Calculated properties

Task: estimate the HSE06 result for alpha-CaZn2(PO4)2.
Answer: calculated VBM–CBM gap 5.83 eV

Q: What does r2SCAN+rVV10 give for padmaite (BiPdSe)?
A: The crystallographic density D_x is 9.67 g cm⁻³, the decomposition energy (negative if stable) is -31 meV atom⁻¹, the atomization energy per atom is 3.63 eV/atom and the total density of states (TDOS) at E_F is 0.39 per eV per atom.
In experiments on it, the density is 9.86 g/cm³ (padmaite).

Task: estimate the optB86b-vdW result for ZrW7 (P4/mmm).
Answer: enthalpy of formation 0.01 eV/atom

Q: What does OFR2 give for CoBe4 (I4/m)?
A: The calculated VBM–CBM gap is 0.00 eV.

Task: estimate the phonons at Γ and the response to a field (r2SCAN) result for ZnGeAsP (I212121).
Answer: ε_s (AMSET input) 13.4 and effective polar phonon energy 38 meV

Q: What does r²SCAN give for the (111) surface of Y4Pd3Ga16 (P4/mmm)?
A: The surface energy γ is 1.04 J m-2.

Task: estimate the r2SCAN+rVV10 result for DyAlO3 perovskite.
Answer: enthalpy of formation -3.75 eV/atom
Experiment gives it a formation enthalpy of -1794.6 kJ/mol (perovskite, 298 K).

Q: What does r²SCAN give for a (11-20)-oriented Hf surface (P6/mmm)?
A: The work function is 4.32 eV.
When Hf (hcp, P63/mmc) is measured, the work function is 3.9 eV (photoemission).

Task: estimate the r2SCAN's bands fitted to HSE06's (with spin-orbit coupling) result for CaBi2Te4 (R-3m).
Answer: band-gap energy of the bands employed, from HSE06 with spin-orbit coupling (SOC) 0.12 eV

Q: What does r²SCAN give for Sc7In3N2 (I4/mmm) (temperature: 300, grain: 20) (remark: without scattering by electrons; metallic, and in good metals electrons carry most of the heat; the lattice part leaves out scattering by electrons, so may be too high)?
A: The largest principal value of the r2SCAN BTE lattice thermal conductivity tensor at 300 K is 11.35 W/m·K, the κ_L (avg., isotopically pure, 300 K, r2SCAN-BTE) is 8.57 W/m·K, the lattice thermal conductivity along the a axis at 300 K from the Boltzmann transport equation with r2SCAN is 11.35 W/m·K, the component of the lattice thermal conductivity tensor along b at 300 K (DFT-r2SCAN, BTE) is 11.35 W/m·K and the lattice thermal conductivity along [001] at 300 K obtained by solving the BTE with r2SCAN force constants is 2.94 W/m·K.

Q: What does r2SCAN+rVV10 give for CoSbS (P213)?
A: The enthalpy of formation is -0.39 eV/atom.

Q: What does a fit to the RPA's screening (on r2SCAN's bands) give for double perovskite Sr2ScTaO6 (P21/c)?
A: The screening parameter μ is 1.42 Å⁻¹.

Q: What does strained cells' stresses (r2SCAN) give for CuPt-ordered GaAlAs2 (R3m)?
A: The longitudinal modulus used as AMSET input is 136 GPa.

Q: What does anisotropic Eliashberg theory in r2SCAN give for ScPdGe (P-62m)?
A: The anisotropic Migdal–Eliashberg critical temperature T_c (r²SCAN, SOC-corrected where applicable) is 2.9 K.

Q: What does r²SCAN give for Sr2HoNbO6 (I4/m) (remark: 4f moments left out)?
A: The net magnetization is 0.00 μB/atom.

Task: estimate the perturbation theory (r2SCAN) result for chalcopyrite AgGaS2.
Answer: high-frequency dielectric constant used as input to AMSET 6.2

Task: estimate the G0W0@r2SCAN result for ZnHfN2 (P3m1) (start: r²SCAN).
Answer: minimum direct band gap E_g (G0W0 on r2SCAN) 3.65 eV and energy difference between the lowest direct and fundamental quasiparticle gaps (G₀W₀, r²SCAN starting point) 0.29 eV

Task: estimate the r²SCAN result for La3Ga5ZrO14 (P321).
Answer: shear elastic modulus 48 GPa and modulus of elasticity in tension 128 GPa

Q: What does r2SCAN+rVV10 give for HgGa4P4Se (R3m)?
A: The net magnetization is 0.00 μB/atom.

Q: What does r2SCAN+rVV10 give for Ga4GeSb2Te (I-42m)?
A: The largest principal value of the r2SCAN BTE lattice thermal conductivity tensor at 300 K is 14.00 W/m·K.

Task: estimate the HSE06 result for NaGeTaO5 (C2/c).
Answer: calculated VBM–CBM gap 5.14 eV

Task: estimate the HSEsol result for KAgNb4P2S20 (P1).
Answer: calculated VBM–CBM gap 2.29 eV

Task: estimate the r2SCAN+DMFT at 600 K with a fixed double counting, paramagnetic, from the conductivity under 0.5 eV result for Fe3Co (P4/mmm).
Answer: DMFT plasma frequency from the optical conductivity below 0.5 eV 5.46 eV

Q: What does r²SCAN give for NaAlSi2O6 jadeite?
A: The crystallographic density D_x is 3.34 g cm⁻³, the decomposition energy (negative if stable) is -6 meV atom⁻¹ and the atomization energy per atom is 6.11 eV/atom.
Measurements on it find a density of 3.34 g/cm³ (jadeite, natural jade).